Calculated properties

## AlB2-type niobium diboride
DFT (LDA) results
volume: 8.9 Å³ per atom

## RhAgIr6 (P4/mmm)
DFT-PBEsol results
volume: 14.2 Å³ per atom

## MnFe4Co2Ni (I4/mmm)
DFT-PBEsol results
remark: without LO-TO splitting
highest zone-center phonon frequency: 320 cm⁻¹

## V5S4Se6 (P3m1), -2.4% uniaxial strain along [1-100]
r2SCAN+D3(BJ) results
mean transverse strain: 0.543 %

## CoPtCu$_{5}$ (Cm), (001) biaxial strain, ε = +1%
DFT-PBEsol results
longest distance from Pt to its first shell of neighbours: 2.637 Å
strain normal to the (001) plane: -0.868 %

## ZrPt$_{7}$ (Fm$\bar{3}$m), uniaxial strain ∥ [111]: -3%
DFT-PBEsol results
volume: 15.4 Å³ per atom

## ZrSn$_{2}$Se$_{6}$ (P$\bar{3}$m1)
r2SCAN+rVV10 results
hole mass (harmonic mean over directions): 0.661 m_e

## Ti$_{4}$Mn$_{3}$Fe (I4/mmm), uniaxial strain ∥ [001]: -1.6%
DFT-r2SCAN results
calculated band gap: 0.00 eV